First-principles data

La5Ir2Sn2 (space group Cmce); DFT (r2SCAN); number of 5s electrons per tin atom in filled states: 1.4; centre of gravity of the occupied Sn 5s states with respect to the Fermi energy: -6.89 eV; number of 5p electrons per tin atom in filled states: 2.8; centre of gravity of the occupied Sn 5p states with respect to the Fermi energy: -1.45 eV
tetragonal SnNi9Ge2 (space group P4/mmm, No. 123); DFT (r2SCAN); number of 3d electrons per nickel atom in filled states: 8.9; centre of gravity of the occupied Ni 3d states with respect to the Fermi energy: -1.94 eV; number of 5s electrons per tin atom in filled states: 1.5; centre of gravity of the occupied Sn 5s states with respect to the Fermi energy: -8.66 eV; number of 5p electrons per tin atom in filled states: 2.9; centre of gravity of the occupied Sn 5p states with respect to the Fermi energy: -4.72 eV
monoclinic MnHf2 (space group C2/m, No. 12); DFT (r2SCAN); number of 5d electrons per hafnium atom in filled states: 3.1; centre of gravity of the occupied Hf 5d states with respect to the Fermi energy: -1.79 eV; number of 3d electrons per manganese atom in filled states: 5.6; centre of gravity of the occupied Mn 3d states with respect to the Fermi energy: -2.88 eV
orthorhombic MgTl2Cl3F (space group Immm, No. 71); r2SCAN+rVV10; number of 2p electrons per fluorine atom in filled states: 5.8; normalized first moment of the occupied F 2p projected density of states about the VBM: -3.72 eV
triclinic Gd3NCl6 (space group P-1, No. 2); DFT (r2SCAN); number of 5d electrons per gadolinium atom in filled states: 1.4; normalized first moment of the occupied Gd 5d projected density of states about the VBM: -2.41 eV; number of 4f electrons per gadolinium atom in filled states: 7.1; normalized first moment of the occupied Gd 4f projected density of states about the VBM: -3.53 eV; number of 2p electrons per nitrogen atom in filled states: 4.0; normalized first moment of the occupied N 2p projected density of states about the VBM: -0.57 eV
MoPt3Si4 (space group Pnma); DFT (r2SCAN); number of 4d electrons per molybdenum atom in filled states: 5.6; centre of gravity of the occupied Mo 4d states with respect to the Fermi energy: -3.10 eV; number of 5d electrons per platinum atom in filled states: 8.9; centre of gravity of the occupied Pt 5d states with respect to the Fermi energy: -4.89 eV; number of 3p electrons per silicon atom in filled states: 2.7; centre of gravity of the occupied Si 3p states with respect to the Fermi energy: -4.87 eV
NaAgV2O4F4 (space group P2/c); DFT (r2SCAN); number of 4d electrons per silver atom in filled states: 9.8; normalized first moment of the occupied Ag 4d projected density of states about the VBM: -1.30 eV; number of 3d electrons per vanadium atom in filled states: 2.8; normalized first moment of the occupied V 3d projected density of states about the VBM: -4.27 eV; number of 2p electrons per oxygen atom in filled states: 4.7; normalized first moment of the occupied O 2p projected density of states about the VBM: -3.39 eV
tetragonal In5PtSc (space group P4/mmm, No. 123); DFT (r2SCAN); number of 5p electrons per indium atom in filled states: 2.1; centre of gravity of the occupied In 5p states with respect to the Fermi energy: -3.83 eV